Computed values

Pb4Ge3Sn [P3m1] | DFT-PBEsol | volume per atom 32.8 Å^3/atom